DFT results

- Si: silicon with 1 B, 1 O and 1 H added, and 2 Si removed, structure 7efd51: r²SCAN total energy change from the initial state -0.72 eV